Simulation summary

trigonal VMoTe$_2$Se$_2$ (space group P3m1); DFT (PBEsol); net moment: 0.1 μB/atom